When the InSnBr3 (10-10) surface (space group R-3) (t_film = 8.9 Å) is calculated with GGA-PBEsol, the mean nearest-neighbour (NN) spacing is 2.799 Å, the film thickness measured between the outermost atomic centers is 7.790 Å and the minimum nearest-neighbour distance is 2.658 Å.
When Y4Ni4Ga (space group C2/m) is calculated with r²SCAN, the average distance d_avg from Ni to the 2 nearest atoms is 2.451 Å.
When a (11-20) slab of calcium nitride chloride (Ca2NCl) (space group P63/mmc) (t_film = 3.6 Å) is calculated with HISS (remark: doubtful: it includes the strain energy of another functional's geometry), the γ_surf is 0.74 J/m^2.
When Sb substituting for Te in Cu2HgSiSe2Te2 (space group C2) (1 in 8) is calculated with r²SCAN, the substitution energy E_sub is 0.81 eV.
When a Zn dopant on an Ag site (Zn_Ag) in silver aluminum disulfide (AgAlS2) (space group P3m1) (1 out of 9) is calculated with GGA-PBEsol, the theoretical width of the largest electronic gap close to EF is 1.684 eV and the theoretical E_LUMO − E_HOMO is 0.000 eV. In experiments on undoped AgAlS2 (chalcopyrite, I-42d), the band gap is 3.13 eV.
When a Na dopant on a Zn site (Na_Zn) in zincite (zinc(II) oxide) (1 out of 18) is calculated with r²SCAN (remark: doubtful), the net magnetic moment of the simulation cell (spin only) is 0.313 μ_B and the largest on-site spin moment is 0.023 μ_B.
When Cu2STe (space group I-42d) is calculated with PET-OMAD-S (machine-learned potential), the bulk modulus is 76 GPa.
We ran GGA-PBEsol on a neutral Li antisite on the Mn site (Li_Mn) in LiMnSb (space group P4/nmm) (24-atom simulation cell) (remark: doubtful: the moment doesn't fit the electron count, so bands are partly filled on this k-mesh) and found that its theoretical E_LUMO − E_HOMO is 0.000 eV and its theoretical width of the largest electronic gap close to EF is 0.468 eV.